Computed values

DFT-r2SCAN predicts that Cu2MgTiO4 in Pnnm (no spin) has a calculated band gap of 1.19 eV.

r2SCAN+rVV10 gives cubic perovskite KOsO₃ a mass density of 7.87 g/cm3, a decomposition energy (negative if stable) of 25 meV atom⁻¹ and a cohesive energy per atom of 5.10 eV per atom.